DFT results

Within r²SCAN+rVV10, monoclinic Mg3(AsO4)2·8H2O in C2/m, #12 is found to have an electron effective mass parallel to the layers of 0.48 m_e, an electron effective mass for density of states calculations of 0.49 m_e, a conduction-band effective DOS at 300 K of 8.5e+18 cm^-3, a gap to the next-higher conduction band of 1.71 eV, a valence-band hole effective mass of 22 m_e and an intralayer hole effective mass of 18 m_e.

orthorhombic Cr2MoO8 in Cmm2, #35 was studied in r²SCAN+U+rVV10, where its electron effective mass parallel to the layers equals 1.1 m_e, its electron effective mass for density of states calculations equals 3.4 m_e, its conduction-band effective DOS at 300 K equals 1.6e+20 cm^-3, its gap to the next-higher conduction band in the same spin channel equals 0.08 eV, its valence-band hole effective mass equals 11 m_e and its intralayer hole effective mass equals 8.8 m_e.

orthorhombic Zn(dca)2 in Pnma, #62 was studied in r²SCAN+rVV10, where its electron effective mass parallel to the layers equals 1.2 m_e, its electron effective mass for density of states calculations equals 3.8 m_e, its conduction-band effective DOS at 300 K equals 1.8e+20 cm^-3, its gap to the next-higher conduction band equals 0.00 eV, its valence-band hole effective mass equals 9.8 m_e and its intralayer hole effective mass equals 6.8 m_e.

Within r²SCAN+rVV10, triclinic C10H18Cu3N4O16P4 in P-1, #2 is found to have an electron effective mass parallel to the layers of 8.3 m_e, an electron effective mass for density of states calculations of 9.8 m_e, a conduction-band effective DOS at 300 K of 7.6e+20 cm^-3, a gap to the next-higher conduction band in the same spin channel of 0.00 eV, a separation between the spin-up and spin-down conduction band minima of 0.27 eV and a valence-band hole effective mass of 10 m_e.

BiInSe3 in Cmc21 was studied in r²SCAN+rVV10, where its electron effective mass parallel to the layers equals 0.29 m_e, its electron effective mass for density of states calculations equals 0.54 m_e, its conduction-band effective DOS at 300 K equals 1e+19 cm^-3, its gap to the next-higher conduction band equals 0.29 eV, its valence-band hole effective mass equals 0.64 m_e and its intralayer hole effective mass equals 0.50 m_e.

monoclinic C8H8Ag2N6O7S in Cc, #9 was studied in r²SCAN+rVV10, where its electron effective mass parallel to the layers equals 11 m_e, its electron effective mass for density of states calculations equals 8.8 m_e, its conduction-band effective DOS at 300 K equals 6.5e+20 cm^-3, its gap to the next-higher conduction band equals 0.00 eV, its valence-band hole effective mass equals 41 m_e and its intralayer hole effective mass equals 38 m_e.

monoclinic InRhI6 in C2, #5 was studied in r²SCAN+rVV10, where its electron effective mass parallel to the layers equals 1.7 m_e, its electron effective mass for density of states calculations equals 3.3 m_e, its conduction-band effective DOS at 300 K equals 1.5e+20 cm^-3, its gap to the next-higher conduction band equals 0.13 eV, its valence-band hole effective mass equals 2.0 m_e and its intralayer hole effective mass equals 2.7 m_e.

Experiment gives MnTe (hexagonal, P63/mmc) a hole mass of 0.35 m_e (single crystal, 2.5e+17 carriers per cm³, 100 K, p-type, from thermopower and resistivity). Within r²SCAN+rVV10, monoclinic manganese monotelluride in P2_1/m, #11 is found to have an electron effective mass parallel to the layers of 1.7 m_e, an electron effective mass for density of states calculations of 2.1 m_e, a conduction-band effective DOS at 300 K of 7.6e+19 cm^-3, a gap to the next-higher conduction band in the same spin channel of 0.30 eV, a valence-band hole effective mass of 0.63 m_e and an intralayer hole effective mass of 0.44 m_e.

monoclinic LuTiO3I in C2/m, #12 was studied in r²SCAN+rVV10, where its electron effective mass parallel to the layers equals 5.0 m_e, its electron effective mass for density of states calculations equals 7.9 m_e, its conduction-band effective DOS at 300 K equals 5.5e+20 cm^-3, its gap to the next-higher conduction band equals 0.24 eV, its valence-band hole effective mass equals 0.81 m_e and its intralayer hole effective mass equals 0.54 m_e.

orthorhombic ordered ZrBr1.5Cl0.5 in Pmn2_1, #31 was studied in r²SCAN+rVV10, where its electron effective mass parallel to the layers equals 0.68 m_e, its electron effective mass for density of states calculations equals 6.3 m_e, its conduction-band effective DOS at 300 K equals 4e+20 cm^-3, its gap to the next-higher conduction band equals 0.00 eV, its valence-band hole effective mass equals 1.1 m_e and its intralayer hole effective mass equals 1.0 m_e.

triclinic Pb2ReF8 in P-1, #2 was studied in r²SCAN+rVV10, where its electron effective mass parallel to the layers equals 17 m_e, its electron effective mass for density of states calculations equals 13 m_e, its conduction-band effective DOS at 300 K equals 1.2e+21 cm^-3, its gap to the next-higher conduction band in the same spin channel equals 0.00 eV, its valence-band hole effective mass equals 15 m_e and its intralayer hole effective mass equals 14 m_e.

monoclinic C8H4CaO4 in P2_1/c, #14 was studied in r²SCAN+rVV10, where its electron effective mass parallel to the layers equals 16 m_e, its electron effective mass for density of states calculations equals 9.2 m_e, its conduction-band effective DOS at 300 K equals 7e+20 cm^-3, its gap to the next-higher conduction band equals 0.00 eV, its valence-band hole effective mass equals 12 m_e and its intralayer hole effective mass equals 11 m_e.

Within r²SCAN+U+rVV10, monoclinic V3BrCl7 in Cm, #8 is found to have an electron effective mass parallel to the layers of 4.5 m_e, an electron effective mass for density of states calculations of 7.0 m_e, a conduction-band effective DOS at 300 K of 4.6e+20 cm^-3, a gap to the next-higher conduction band in the same spin channel of 0.14 eV, a separation between the spin-up and spin-down conduction band minima of 1.75 eV and a valence-band hole effective mass of 12 m_e.

Within r²SCAN+U, monoclinic CaFeO2I in C2/m, #12 is found to have an electron effective mass parallel to the layers of 17 m_e, an electron effective mass for density of states calculations of 11 m_e, a conduction-band effective DOS at 300 K of 9.4e+20 cm^-3, a gap to the next-higher conduction band in the same spin channel of 0.01 eV, a valence-band hole effective mass of 0.90 m_e and an intralayer hole effective mass of 0.60 m_e.

Within r²SCAN+rVV10, triclinic CdIBr2 in P-1, #2 is found to have an electron effective mass parallel to the layers of 0.61 m_e, an electron effective mass for density of states calculations of 1.8 m_e, a conduction-band effective DOS at 300 K of 6.3e+19 cm^-3, a gap to the next-higher conduction band of 2.20 eV, a valence-band hole effective mass of 2.8 m_e and an intralayer hole effective mass of 1.9 m_e.

Within r²SCAN+rVV10, ZnIn2Cl2F2 in C2/m is found to have an electron effective mass parallel to the layers of 0.42 m_e, an electron effective mass for density of states calculations of 1.8 m_e, a conduction-band effective DOS at 300 K of 6.2e+19 cm^-3, a gap to the next-higher conduction band of 0.56 eV, a valence-band hole effective mass of 0.71 m_e and an intralayer hole effective mass of 0.57 m_e.

Within r²SCAN+rVV10, monoclinic C9H6CoN6O2 in C2/m, #12 is found to have an electron effective mass parallel to the layers of 32 m_e, an electron effective mass for density of states calculations of 7.8 m_e, a conduction-band effective DOS at 300 K of 5.5e+20 cm^-3, a gap to the next-higher conduction band in the same spin channel of 0.00 eV, a separation between the spin-up and spin-down conduction band minima of 0.28 eV and a valence-band hole effective mass of 40 m_e.

Within r²SCAN+U+rVV10, monoclinic chromous bromide in C2/m, #12 is found to have an electron effective mass parallel to the layers of 9.2 m_e, an electron effective mass for density of states calculations of 13 m_e, a conduction-band effective DOS at 300 K of 1.1e+21 cm^-3, a gap to the next-higher conduction band in the same spin channel of 0.01 eV, a valence-band hole effective mass of 3.7 m_e and an intralayer hole effective mass of 3.8 m_e.

Within r²SCAN+rVV10, Lu(OH)2Br in P21/m is found to have an electron effective mass parallel to the layers of 1.2 m_e, an electron effective mass for density of states calculations of 1.2 m_e, a conduction-band effective DOS at 300 K of 3.2e+19 cm^-3, a gap to the next-higher conduction band of 0.36 eV, a valence-band hole effective mass of 2.1 m_e and an intralayer hole effective mass of 1.6 m_e.

Within r²SCAN+rVV10, monoclinic In2Se2S in C2/m, #12 is found to have an electron effective mass parallel to the layers of 0.16 m_e, an electron effective mass for density of states calculations of 0.16 m_e, a conduction-band effective DOS at 300 K of 1.6e+18 cm^-3, a gap to the next-higher conduction band of 0.23 eV, a valence-band hole effective mass of 0.83 m_e and an intralayer hole effective mass of 1.4 m_e.

Within r²SCAN+rVV10, orthorhombic FeGeOSe in Pca2_1, #29 is found to have an electron effective mass parallel to the layers of 2.9 m_e, an electron effective mass for density of states calculations of 10 m_e, a conduction-band effective DOS at 300 K of 8.2e+20 cm^-3, a gap to the next-higher conduction band in the same spin channel of 0.00 eV, a valence-band hole effective mass of 1.1 m_e and an intralayer hole effective mass of 0.76 m_e.

monoclinic CH5ClNO3PZn in P2_1/c, #14 was studied in r²SCAN+rVV10, where its electron effective mass parallel to the layers equals 0.76 m_e, its electron effective mass for density of states calculations equals 0.72 m_e, its conduction-band effective DOS at 300 K equals 1.5e+19 cm^-3, its gap to the next-higher conduction band equals 0.45 eV, its valence-band hole effective mass equals 9.6 m_e and its intralayer hole effective mass equals 6.8 m_e.

monoclinic Ag2Cu2Cl5 in P2_1/m, #11 was studied in r²SCAN+rVV10, where its electron effective mass parallel to the layers equals 5.1 m_e, its electron effective mass for density of states calculations equals 7.3 m_e, its conduction-band effective DOS at 300 K equals 5e+20 cm^-3, its gap to the next-higher conduction band in the same spin channel equals 0.00 eV, its valence-band hole effective mass equals 1.7 m_e and its intralayer hole effective mass equals 1.2 m_e.